Pt₁₀GaAlP₂ [Pmmm], v_Pt⁰ (site 2 of 4), 28-atom cell, chemical potentials of the pure elements by DFT-PBEsol -> defect formation enthalpy ΔHf 1.23 eV
TiNi₆Al [P4/mmm], Ti_Al⁰, 32-atom cell, chemical potentials of the pure elements by DFT-PBE -> defect formation enthalpy ΔHf -0.09 eV